First-principles data

Crystal, Symmetry, Case, Functional, Remark, Result
Br1 Ca4 Cl1 P2, "P2/m, no. 10", -, r²SCAN, -, volume 26.3 Å³/atom
La1 Ni1 O4, "P-1, no. 2", "ε_[001] = -1%, uniaxial", GGA-PBEsol, -, N(E) within ~0.2 eV of EF 0.518 states/eV per atom; spin polarization near the Fermi level -79.60 %; maximum local spin moment 0.517 μB; energy difference ΔE with respect to the unstrained lattice 0.344 meV/atom; tension-positive uniaxial stress -0.841 GPa
La1 Mg1 Ni1 Si2, "I-4m2, no. 119", -, HSE06, -, heat of formation -0.62 eV/atom
Ag2 Ba1 Ge1 Si1, "Fmm2, no. 42", -, HSE12s, -, N(E) within ~0.4 eV of EF 0.327 states/eV per atom
Si2 Ti1 Zr2, "P4/mbm, no. 127", -, PET-MAD-S 1.6 (machine-learned potential), -, G_Hill 88.10 GPa; Young's modulus E in the Hill approximation 212.7 GPa; elastic tensor component C11 236.7 GPa; elastic tensor component C12 60.83 GPa; elastic tensor component C13 76.21 GPa; elastic tensor component C33 192.8 GPa
GaAlN2, P3m1, -2.4% biaxial strain in the (10-10) plane, GGA-PBEsol, -, volume 10.6 Å³/atom
Cu3 Mo3 Ru2, "Amm2, no. 38", -, PET-MAD-S 1.6 (machine-learned potential), -, heat of formation 0.28 eV/atom
Al1 Cu1 Ni1 Ti1, "F-43m, no. 216", under 4 GPa, HSE06, -, calculated E_gap 0.00 eV
Br2 Cl1 K3, "P-3m1, no. 164", -, MACE-MPA-0 (machine-learned potential), -, heat of formation -1.94 eV/atom
Ca4 Cd1 Cu1 O6, "C2/m, no. 12", -, v2-sregTM, doubtful, reciprocal of the direction-averaged inverse hole effective mass 1.744 m_e
La1 Mg1 Pd1 Si2, "F222, no. 22", -, GGA-PBEsol, -, volume 18.8 Å³/atom
C2 Mn1 N2 S1 Se1, "Cm, no. 8", -, rVV10, not the ground state, net magnetization 0.71 Bohr magnetons per atom
K4GaBr5, I4, +1% biaxial strain in the (001) plane, GGA-PBEsol, -, energy difference ΔE with respect to the unstrained lattice 0.854 meV/atom; mean in-plane stress σ∥ (positive = tensile) 0.392 GPa
Cl1 O2 Rb1, "C2/c, no. 15", -, HSE06, -, calculated minimum vertical band gap 4.742 eV; reciprocal of the direction-averaged inverse hole effective mass 4.213 m_e
Al2 Ca1 Ge2, "C2/m, no. 12", -, LDA, -, N(E) within ~0.4 eV of EF 0.125 states/eV per atom
In2Ga3As2Sb3, R3m, -, r²SCAN, -, cell length a 4.331 Å; c 53.21 Å; mass density 5.498 g cm⁻³; average nearest-neighbour interatomic distance 2.602 Å; shortest center-to-vertex distance in the Sb coordination polyhedron 2.644 Å; maximum distance from Sb to its first-shell neighbors 2.834 Å
Pd4CuIn3, P4/mmm, -, HSE06, -, calculated E_gap 0.00 eV
O5 S1 Se1 Tl2, "P1, no. 1", -, HSE06, -, calculated E_gap 4.15 eV
anti-ThCr2Si2-type Er2BiO2, -, -, HSE06, -, N(E) within ~0.2 eV of EF 0.097 states/eV per atom; spin polarization near the Fermi level 0.47 %; maximum local spin moment 2.966 μB
Bi1 Ca1 I1 O2, "I4mm, no. 107", -, MACE-MPA-0 (machine-learned potential), -, volume 22.2 Å³/atom
Ca3As2, P-3m1, -, PET-OMAD-S (machine-learned potential), -, heat of formation -1.15 eV/atom
Mo1 Ta2 W2, "I4mm, no. 107", "ε_[100] = +2%, uniaxial", EAM (force field), -, energy difference ΔE with respect to the unstrained lattice 4.885 meV/atom; tension-positive uniaxial stress 4.647 GPa
Ga2 P1 Sb1, "I-42d, no. 122", -, HSE06, -, calculated E_gap 1.61 eV
Bi1 La3 O12 Sc4, "P1, no. 1", -, HSE06, -, calculated E_gap 4.55 eV